First-principles data

Crystal  Symmetry  Theory  Remark  Result
SnHfSi$_{2}$O$_{7}$  C2  DFT-PBEsol  -  static k value 24.8
CsRbZnSe  F$\bar{4}$3m  WC  -  lowest ω$_{opt}$(Γ) (< 0 if imaginary) 64.23 cm-1
Mg3ZnAl3Ge2  P-62m  WC  doubtful: it includes the strain energy of another functional's geometry  formation energy -0.14 eV/atom
CsZnI$_{3}$  Cmc2$_{1}$  DFT-r2SCAN  -  unit-cell edge length a 8.471 Å; unit cell dimension b 15.16 Å; length of lattice vector c 7.009 Å; density ρ 4.273 g cm⁻³; mean nearest-neighbour distance 2.879 Å; minimum distance from Zn to its nearest neighbors 2.583 Å
La$_{2}$Ni$_{8}$AlSi  Immm  PBEsol+DMFT  -  computed VBM–CBM gap 0.00 eV
AlSnSeS  Ima2  AM05  -  density of states within about 0.4 eV of the Fermi energy 0.295 states/eV per atom; ΔH$_{mix}$ relative to AlSnS$_{2}$ (I4/mcm) and AlSnSe$_{2}$ (I4/mcm) -0.156 meV atom⁻¹
Hf$_{3}$NbRu$_{2}$  I$\bar{4}$m2  MACE-MPA-0 (machine-learned potential)  -  isotropic aggregate V$_{S}$ 2.109 km/s; Debye temperature from elastic wave velocities 268.3 K
K5LiO2Po  P4/mmm  r2SCAN+D3(BJ)-ATM  -  volume per atom 28.8 Å³/atom